Simulation summary

[PBE] Na3AuBr4 [I4/mmm]: volume = 27 Å³ per atom
[PET-OMat-S (machine-learned potential)] Pd2Ge [P6_3/mmc]: volume = 15 Å³ per atom
[PBE] PNbS4 [I-4], biaxially strained by -2% in the (001) plane: energy relative to the unstrained cell = 0.816 meV/atom, mean in-plane stress, positive in tension = -0.232 GPa
[PBE+rVV10L] KMgScN2 [P-4m2] (remark: without LO-TO splitting): highest zone-center phonon frequency = 494 cm⁻¹